DFT results

We ran HSE06 on Cu8Si3Ge (I4mm) (remark: doubtful: it includes the strain energy of another functional's geometry) and found that its E_mix (ref. Cu2Ge and Cu2Si, both P4/nmm) is 3.848 meV atom⁻¹.